DFT results

RPBE//r2SCAN+rVV10 gives the reaction AlCH3(g) → AlCH3* (adsorption of a growth species) on clean (2×2)-reconstructed InN(000-1) with indium adatoms (1.30 nm² cell) (remark: not checked against measurements; a bond of the slab itself opens) an energy of adsorption (negative when energetically favourable) of -5.07 eV.